LaTeF [P-6m2] by r2SCAN => 11 component of the elastic stiffness tensor in Voigt notation 134 GPa, 12 component of the elastic stiffness tensor in Voigt notation 65.1 GPa, 13 component of the elastic stiffness tensor in Voigt notation 36.7 GPa, 33 component of the elastic stiffness tensor in Voigt notation 123 GPa, 44 component of the elastic stiffness tensor in Voigt notation 38.8 GPa